Simulation summary

Q: What does GGA-PBE give for tetragonal BaCaTi2O6 [#123]?
A: The formation enthalpy is -3.1 eV/atom.

Q: What does AM05 give for trigonal W2MoS9 [#164]?
A: The formation enthalpy is 0.0 eV/atom.

Q: What does GGA-PBE give for Cu3VO4 [I-42m]?
A: The formation enthalpy is -1.2 eV/atom.

Q: What does PET-MAD-S 1.6 (machine-learned potential) give for hexagonal ordered Al0.5In0.5N [#187] (remark: doubtful: it includes the strain energy of another functional's geometry)?
A: The formation enthalpy is -0.1 eV/atom.

Task: estimate the PBE+U result for BaMnP2O7 [P-1].
Answer: formation enthalpy -2.9 eV/atom

Q: What does DFT-LDA give for NiAs-type chromium monotelluride [#194] (remark: doubtful: it includes the strain energy of another functional's geometry)?
A: The formation enthalpy is 0.3 eV/atom.

Task: estimate the PBE+D3 result for SnMgO2 [P4mm] (remark: doubtful: it includes the strain energy of another functional's geometry).
Answer: formation enthalpy -1.8 eV/atom

Q: What does LDA+SOC give for orthorhombic WRu [#74] (remark: doubtful: it includes the strain energy of another functional's geometry)?
A: The formation enthalpy is 0.1 eV/atom.